{"compound": "otherwise H-covered Ge(001)-2×1", "system": "reaction BCl2* + H* → BCl* + HCl(g) (elimination from an adsorbed fragment; the group's Cl leaves with the other site's H, and its B atom bonds to that site) at neighbouring atoms of two dimers in one row (Ge-BCl2 and Ge-H), 2.56 nm² cell", "method": "RPBE//r²SCAN+rVV10", "remark": "not checked against measurements; a higher saddle may lie on the way", "forward activation energy [eV]": 2.44, "backward barrier from the adsorbed products [eV]": 0.59}
{"compound": "α-cristobalite SiO2(101) with 4.9 Si-CH3 per nm²", "system": "etch step (*O)3Si(CH3) + HF(g) + HF(g) → (*O)2SiF(CH3) + *OH + HF(g) (HF breaking the Si-O back bond, with a second HF as the proton's relay), 1.63 nm² cell", "method": "HSE06-D3(BJ)//r²SCAN+rVV10 with a CCSD(T) cluster correction", "remark": "r2SCAN+rVV10 missed its lab check on barriers; a higher saddle may lie on the way; the saddle covers only a later part of the step", "activation energy Ea with respect to the adsorbed reactant state [eV]": 1.39, "ΔE‡ measured from the separated reactants [eV]": 0.62}
{"compound": "Si(110), with one F on each top Si atom", "system": "etch step (*Si)SiF3 + H2O(g) → *SiH + SiF3(OH)(g) (H2O breaking the last Si-Si back bond; once the site has reacted with 2 F2), 1.25 nm² cell", "method": "rev-vdW-DF2//r²SCAN+rVV10", "remark": "r2SCAN+rVV10 missed its lab check on barriers", "activation energy Ea with respect to the adsorbed reactant state [eV]": 0.86, "ΔE‡ measured from the separated reactants [eV]": 0.65}
{"compound": "H-covered 4H-SiC(000-1)", "system": "reaction NH2(g) + H* → NH3(g) (abstraction by a radical) at a surface C atom, 0.98 nm² cell", "method": "HSE06-D3(BJ)//r²SCAN+rVV10 with a ωB97M-V cluster correction", "remark": "r2SCAN+rVV10 missed its lab check on barriers", "reaction barrier with respect to the adsorbed initial state [eV]": 0.30, "E(TS) − E(separated reactants) [eV]": 0.16, "backward activation energy from the adsorbed product complex [eV]": 0.73, "effective barrier with desorption included (largest climb from any state to a later one along the reaction path) [eV]": 0.30}
{"compound": "Si0.5Ge0.5(100)-(2×1), with one Cl on each dimer atom", "system": "etch step (*Ge)(*Si)(*SiCl)GeCl + Cl(g) → (*Si)(*SiCl)GeCl2 + *Ge• (Cl• breaking the Ge-Ge back bond), at a site where one Ge atom starts bonded to Cl at 2.16, Si at 2.41, Si at 2.47, Ge at 2.44 Å, 1.22 nm² cell", "method": "HSE06-D3(BJ)//r²SCAN+rVV10", "remark": "this method missed its lab check on barriers; a structure isn't fully relaxed; its electronic state is in doubt; one random arrangement of the alloy; other bonds change too; semilocal DFT tends to lower or remove radicals' barriers; the saddle may be that of another motion", "forward activation barrier from an intermediate state [eV]": 0.38, "barrier for the reverse step, starting from an intermediate [eV]": 1.25, "max_(i<j) (Ej − Ei) along the reaction path [eV]": 0.38}
{"compound": "β-Si3N4(0001) terminated with 6.0 NH2 and 6.0 NH groups per nm²", "system": "reaction N-H* + BMe3 → N-BMe2* + CH4 (first ligand exchange), 1.50 nm² cell", "method": "HSE06-D3(BJ)//r²SCAN+rVV10 with a ωB97M-V cluster correction", "remark": "r2SCAN+rVV10 missed its lab check on barriers", "reaction barrier with respect to the adsorbed initial state [eV]": 1.66, "E(TS) − E(separated reactants) [eV]": 0.77, "backward activation energy from the adsorbed product complex [eV]": 2.36, "effective barrier with desorption included (largest climb from any state to a later one along the reaction path) [eV]": 1.66}
{"compound": "hydroxylated monoclinic ZrO2(-111), with 2.3 terminal OH, 2.3 bridging OH and 2.3 H2O per nm²", "system": "reaction O-H* + Sn(NMe2)4 → O-Sn(NMe2)3* + HNMe2 (first ligand exchange), 1.33 nm² cell", "method": "RPBE//r²SCAN+rVV10", "remark": "r2SCAN+rVV10 missed its lab check on barriers; a barrierless path may exist; a lower path may exist", "energy barrier measured from the adsorbed state [eV]": 0.12, "apparent barrier referenced to separated reactants [eV]": 0.98, "backward barrier from the adsorbed products [eV]": 0.17}
{"compound": "clean Ti(0001)", "system": "reaction H2 → H* + H* (dissociative adsorption), 1.19 nm² cell", "method": "r²SCAN+rVV10", "remark": "this method missed its lab check on barriers; no saddle was found; r2SCAN+rVV10's magnetism here may be an artefact; the barrier from the intact adsorbed state is unknown", "activation energy relative to the initial point of the path [eV]": 0.00}